rhombohedral InSSc2 in R-3m by PET-OMat-S (machine-learned potential) (remark: without LO-TO splitting) -> highest Γ-point phonon frequency 342 cm-1
rhombohedral ordered Mg0.25Cd0.25Zn0.5Te in R3m by N12 -> calculated minimum direct band gap 0.897 eV